First-principles data

## Sc2S3-type Lu<sub>2</sub>Se<sub>3</sub>
derived from HSE06, and from the study of doping limits (r2SCAN, against HSE06's band edges) results
span between the two doping limits: 2.71 eV

## antifluorite Mg<sub>2</sub>Si
derived from HSE06, and from the study of doping limits (r2SCAN, against HSE06's band edges) results
span between the two doping limits: 1.54 eV

## Mg<sub>2</sub>Si<sub>2</sub>AsP<sub>3</sub> [C2, monoclinic]
derived from HSE06, and from the study of doping limits (r2SCAN, against HSE06's band edges) results
span between the two doping limits: 1.90 eV

## rhombohedral In<sub>2</sub>O<sub>3</sub>
derived from HSE06, and from the study of doping limits (r2SCAN, against HSE06's band edges) results
span between the two doping limits: 3.92 eV

## Ga4GeSb2Se [I-42m]
derived from HSE06, and from the study of doping limits (r2SCAN+rVV10, against HSE06's band edges) results
span between the two doping limits: 0.23 eV

## thortveitite-type In<sub>2</sub>Si<sub>2</sub>O<sub>7</sub>
derived from HSE06, and from the study of doping limits (r2SCAN, against HSE06's band edges) results
span between the two doping limits: 4.01 eV

## BaGe3O4 [P-62c]
derived from HSE06, and from the study of doping limits (r2SCAN, against HSE06's band edges) results
span between the two doping limits: 1.18 eV

## Mg<sub>4</sub>ZnO<sub>5</sub> [C2/m, monoclinic]
derived from HSE06, and from the study of doping limits (r2SCAN, against HSE06's band edges) results
span between the two doping limits: 3.71 eV

## SnS2 [Fd-3m]
derived from HSE06, and from the study of doping limits (r2SCAN, against HSE06's band edges) results
span between the two doping limits: 2.26 eV

## HgGa<sub>4</sub>Sb<sub>4</sub>Te [R3m, rhombohedral]
derived from HSE06, and from the study of doping limits (r2SCAN, against HSE06's band edges) results
span between the two doping limits: 0.43 eV

## Ag2HgSnTeSe3 [Cm]
derived from HSE06, and from the study of doping limits (r2SCAN+rVV10, against HSE06's band edges) results
span between the two doping limits: 0.38 eV

## BaAl<sub>2</sub>Te<sub>4</sub> [P4/nbm, tetragonal]
derived from HSE06, and from the study of doping limits (r2SCAN+rVV10, against HSE06's band edges) results
span between the two doping limits: 2.29 eV